Simulation summary

Formula, Symmetry, Method, Average DOS within approximately ±0.2 eV of the Fermi level [states/eV per atom], Mean Fermi velocity ⟨vF⟩ [10⁵ m/s]
tetragonal Zn2CuMg, #139, HSE12, 0.196, 13.34